Calculated properties

Calculations on an N atom (bonded to H, C and Si) of intact adsorbed SiH2(NHtBu)2 on amorphous InGaZnO4 with a surface OH density of 6.9 nm⁻² (surface coverage 0.43 nm⁻²) with r2SCAN ΔSCF on r2SCAN+rVV10 geometries (remark: not checked against measurements; one small patch, and a learned potential made the glass; the surface is metastable, as it has a lower form; a bond of the surface opens) yield a core-level N 1s binding-energy shift (relative to N bonded to H, C and Si in gaseous SiH2(NHtBu)2) of -1.12 eV, an initial-state part of the N 1s shift (relative to N bonded to H, C and Si in gaseous SiH2(NHtBu)2) of -0.17 eV and a final-state (screening) part of the N 1s shift (relative to N bonded to H, C and Si in gaseous SiH2(NHtBu)2) of -0.95 eV.

Calculations on the elementary step AlCl3* → AlCl2* + Cl* over Al/Ir-terminated IrAl(110) with 3.9 Al adatoms per nm² (A = 1.02 nm²) with rev-vdW-DF2 (remark: this method missed its lab check on clean surfaces' barriers; the clean surface's value is doubtful) yield a TS energy shift, covered minus clean surface, gas-referenced of 0.38 eV.

With HISS, we obtain for an Al vacancy close to the SiO2/Al0.25Ga0.75N interface for the two polar orientations of Al0.25Ga0.75N (at 5.8 Å into Al0.25Ga0.75N off interface 1, the Al0.25Ga0.75N (0001) metal-polar face bordering SiO2, with bonds to 4 N) (remark: one site in one model; not converged with the cell's size; an unsure charge correction; the same calculation in HSE06 missed its lab check) a -2/-3 CTL relative to the Al0.25Ga0.75N VBM of 2.79 eV.

With r2SCAN+rVV10, we obtain for the etch step F2(g) → 2 F (each on 1 Ge) (F2 breaking its F-F bond) on bare Ge(111), with adatoms and rest atoms (2×2) (in-plane cell area of 1.66 nm²) (remark: not checked against measurements) a product energy relative to the separated reactants of -7.21 eV.

With TASK, we obtain for C substituting for O, with H added, near the a-Al2O3/a-InGaZnO4 interface (distance from interface 2 into the amorphous InGaZnO4: 3.5 Å) (remark: one site in one model; one charge is only metastable; the glass itself may hold the carrier; the passivant doesn't stay bonded at the defect; includes a wider rearrangement of the stack; an unsure charge correction; the same calculation in HSE06 missed its lab check) a +5/+4 trap level above the valence band edge of amorphous InGaZnO4 of 3.26 eV.

Calculations on an O atom (bonded to 1 Ga and 2 Zn; 3.51 Å from the defect) at an O vacancy (charge 0; the missing O was bonded to 1 In, 1 Ga and 2 Zn; nearest metals Zn at 1.8 Å, In at 1.9 Å, Zn at 1.9 Å, Ga at 2.5 Å and Zn at 3.4 Å) in In-Ga-Zn oxide (amorphous, 1:1:2 metal atomic ratio) with r2SCAN meta-GGA (remark: not checked against measurements; a learned potential made the glass; with the core hole its sign may differ) yield an O 1s binding energy shift in the initial-state approximation, relative to the O mean in the pristine film of -0.26 eV and an initial-state oxygen 1s core-electron binding energy minus that of the same atom without the defect of -0.02 eV.

With HSE06 hybrid DFT, we obtain for an added Si atom (bonded to 3 C at 1.86 to 1.88 Å; 2.4 Å into the 4H-SiC from the interface) at Si on C's site (charge +4; 2.4 Å into the 4H-SiC from the interface) in a stack of SiO2 on 4H-SiC(11-20) (remark: one small model of the interface; includes a wider rearrangement of the stack; atoms move off their sites) a ground-state Si partial charge from intrinsic atomic orbitals of 0.75 e.

With HSE06 on r2SCAN geometries, we obtain for an O atom (bonded to 2 In, 1 Ga and 1 Zn; 2.49 Å from the defect) at an O vacancy with one H 3.5 Å away (charge -1; as H on metal; the missing O was bonded to 1 In, 1 Ga and 1 Zn; the metals nearest to the vacant site are Zn at 1.7 Å, In at 1.9 Å, In at 2.4 Å, Zn at 3.3 Å and In at 3.4 Å) in amorphous In-Ga-Zn oxide (In:Ga:Zn = 2:1:2) (remark: such values missed their lab check; a learned potential made the glass; it may ionize in a larger cell; metals trap two of the electrons, and in HSE06 such forms are almost never as stable as charge +1) a ¹⁷O C_Q of 4.31 MHz.

With r2SCAN+rVV10//rev-vdW-DF2, we obtain for the reaction Al(CH3)3* → Al(CH3)2* + CH3* on Al-terminated θ-CuAl2(001) precovered with 3.8 (Cp) per nm² (A = 1.83 nm²) (remark: the same calculation in rev-vdW-DF2 missed its lab check on clean surfaces' barriers; the barrier may be far too high, as the path may not begin at the reactant's lowest pose; the surface itself rearranges; the layer rearranges into a higher form than its reference, and a lower one may exist; the search may have missed a lower arrangement of the layer; it binds differently on the clean surface; the clean surface's cell may differ in width) a TS energy shift, covered minus clean surface, gas-referenced of 1.65 eV.

With LAK on r2SCAN geometries, we obtain for an In atom (neighbours O at 2.08, 2.12, 2.13, 2.16 and 2.19 Å; nearest metal In at 3.07 Å; 2.2 Å from the defect) at an O vacancy (charge +1; the missing O was bonded to 2 In and 1 Ga; nearest metals In at 1.8 Å, In at 2.2 Å, Ga at 2.8 Å, In at 3.2 Å and In at 3.5 Å) in In-Ga-Zn oxide (amorphous, 10:1:1 metal atomic ratio) (remark: not checked against measurements; a learned potential made the glass; it may ionize in a larger cell; the isotropic part lacks core polarization; this form is never the stable one in HSE06) an isotropic hyperfine parameter a for In-115 of 77.0 MHz, a principal hyperfine parameter A_ii of ¹¹⁵In (smallest in magnitude) of 64.0 MHz, a ¹¹⁵In hyperfine coupling tensor principal component (intermediate in magnitude) of 67.0 MHz and a largest-magnitude principal value of the ¹¹⁵In hyperfine tensor of 101 MHz.

Calculations on [Cr(C3H4N2)2(H2O)4]³⁺(aq) (octahedral, quartet, ligand bound by 2 ring N, protonated at ring N ×2; ligand, in any protonation state: imidazole) with B3LYP-D4/C-PCM with 12 explicit outer waters yield an average distance between Cr and the coordinating ring N of the ligand of 2.037 Å, an average Cr–OH₂ bond length of 2.004 Å, a number of H-bonds donated by the solute to the outer waters of 9 and a no. of H-bonds accepted from outer H₂O of 1.

Calculations on N at an interstitial site neighboring a Sn substitutional on Hf in m-HfO2 (charge 0, spin 1/2, about C1 symmetry, nucleus: Hf with 7 O at 2.10 to 2.26 Å and 1 N at 2.25 Å, 2.25 Å from the atom with the most spin) with DD-PBE0 on HSE06 geometries yield a net spin within the atom's Voronoi cell of 0.004 electrons.

With HSE06 hybrid DFT, we obtain for F on O's site next to Zn on In's site in bixbyite In2O3 (space group Ia-3) (in its lowest form at each charge) (remark: the supercell may bias an open shell's anisotropy; not checked against measurements) a lowest principal value of the elastic dipole tensor for q = +1, E_F = E_VBM (positive = expansive) of -7.0 eV, a median eigenvalue of P_ij for q = +1 and E_F = E_v (positive = lattice expansion) of -0.8 eV and a largest principal elastic dipole component, q = +1, Fermi level referenced to and set at the VBM (positive sign for lattice dilation) of 0.5 eV.

Calculations on the band of the Si-O stretch of O bonded to Hf and Si (mixed with the Hf-O stretch of O bonded to Hf and Si; one mode per cell) at the reacting site before the step O-HfBr3* + NH3 → O-HfBr2(NH2)* + HBr (earlier: HfBr4 binds at O-H and loses Br as HBr) on hydroxylated α-cristobalite SiO2(101) (single silanols, 4.9 OH/nm²) (simulation cell of 1.6 nm²) with r2SCAN+rVV10 yield an average length of the bonds undergoing the stretching vibration of 1.621 Å, a Cartesian interatomic force constant along the bond of 22.9 eV/Å² and a relative weight of the specified vibration in the band of 53 %.

Calculations on an O atom (bonded to 1 In and 2 Ga; 2.86 Å from the defect) at interstitial H (charge -1; as H on metal; nearest metals Ga at 1.6 Å, Ga at 2.2 Å, Ga at 2.6 Å, In at 2.8 Å and Ga at 3.1 Å) in a-InGaO (In:Ga = 1:2) with LAK on r2SCAN geometries (remark: such values missed their lab check; a learned potential made the glass; usually not the lowest form at this charge) yield a ¹⁷O C_Q of 3.94 MHz.

Calculations on an N atom (bonded to 2 H and N; donating an H bond to O) of intact adsorbed N2H4 on hydroxylated monoclinic ZrO2(-111) surface (4.5 bridging OH/nm²) (surface coverage 0.75 nm⁻²) with r2SCAN+rVV10 yield a length of the N–H bond of 1.02 Å, a N-N bond distance of 1.44 Å, a donated H-bond length (H···O) of 2.04 Å and a vertical distance above the highest heavy atom of the adsorbate-free surface of 1.4 Å.

With rev-vdW-DF2 on r2SCAN+rVV10 geometries, we obtain for one N2 molecule in a-LaAlO3 (remark: not checked against measurements; a learned potential made the glass; in some cells a lower path may be missing, or the gas only turns or shifts at the saddle, or one of the path's saddles is unconfirmed, so the barrier may be too low, or what the saddle joins is unconfirmed, or the barrier is only a lower bound for its path, or the top is approximate, as no saddle converged) a median permeation barrier over 5 cells (highest point on the lowest-barrier path through the glass, relative to the free gas) of 2.81 eV.

With ωB97X-D3(BJ), we obtain for the product complex of the gas-phase ligand exchange Zr(N(CH3)2)4 + AlCl3 → Zr(N(CH3)2)3Cl + Al(N(CH3)2)Cl2 (singlet) an Al-N bond distance (bond that forms during the reaction) of 1.89 Å and a Mayer bond order (MBO) of the Al–N bond created during the reaction of 0.74.

With r2SCAN on HSE06 geometries, we obtain for Ni at an interstitial site in corundum (Al2O3) (charge +2, spin 1, about S6 symmetry, nucleus: O with 4 Al at 1.85 to 1.99 Å, 4.62 Å from the atom with the most spin, mean of 6 alike) (remark: in a test radical the isotropic part was over 25% off the all-electron value) a ¹⁷O hyperfine coupling (A_xx + A_yy + A_zz)/3 of -0.81 MHz and an anisotropic ¹⁷O hyperfine coupling constant b (A∥ = a + 2b) of -0.30 MHz.

With HSE06 hybrid DFT, we obtain for a Ca substitutional on Ga neighboring an Al substitutional on Ga in monoclinic Ga2O3 (charge +1, spin 1, on the Ga site with 6 O at a mean 2.00 Å and the Ga site with 6 O at a mean 2.00 Å, about C1 symmetry, nucleus: Al with 6 O at 1.88 to 1.96 Å, part of the defect, 5.24 Å from the atom with the most spin) (remark: the isotropic part lacks core polarization) an isotropic hyperfine parameter a for ²⁷Al of -8.35 MHz and a ²⁷Al dipolar hyperfine coupling b (A_∥ = a_iso + 2b) of 0.62 MHz.

With r2SCAN meta-GGA, we obtain for an O atom (bonded to 3 Ga; 3.82 Å from the defect) at interstitial H (charge +1; as a hydroxyl; nearest metals Ga at 2.5 Å, Ga at 2.5 Å, Zn at 2.9 Å, In at 3.0 Å and In at 4.0 Å) in amorphous In-Ga-Zn oxide (In:Ga:Zn = 1:2:1) (remark: not checked against measurements; a learned potential made the glass; includes a lasting rearrangement of the glass; without the cell's charged background, about 0.2 eV higher per unit of positive charge; with the core hole its sign may differ) an O 1s binding energy shift in the initial-state approximation, relative to the O mean in the pristine film of 0.74 eV and an initial-state oxygen 1s core-electron binding energy minus that of the same atom without the defect of 0.08 eV.

Calculations on an O vacancy with added NH near the a-Al2O3/a-SiO2 interface (distance from interface 1 into the amorphous Al2O3: 0.6 Å) with HISS (remark: one site in one model; not checked against measurements) yield a binding energy (positive if bound) relative to a free NH radical, charge +1 before and after of 5.21 eV, a binding energy (positive if bound) relative to a free NH radical, charge 0 before and after of 6.10 eV and a binding energy relative to an isolated NH radical (positive if bound) with the Fermi level at the conduction band minimum of amorphous Al2O3 of 6.10 eV.

With optB88-vdW//rev-vdW-DF2, we obtain for the reaction CH2CN* → CHCN* + H* on Al/Ru-terminated RuAl(110) (remark: the same calculation in rev-vdW-DF2 missed its lab check) an E_TS − E_IS, with the adsorbed reactant as initial state of 0.96 eV.

With r2SCAN-D4//rev-vdW-DF2, we obtain for gaseous La2(OtBu)2(C5H5)4 in the saturated vapor over solid La2(OtBu)2(C5H5)4 (molecular solid in P21/c, primitive cell of 2 formula units, assumed to pack like the corresponding erbium compound) (remark: the same calculation in rev-vdW-DF2 missed its lab check on differences between like compounds; melting and decomposition are ignored; this method overstates metal-organics' vapor pressures, on average over tenfold; a very soft mode may overstate the entropy and pressure) a mole fraction in the saturated vapor at a total pressure of 1 Torr of 0.97.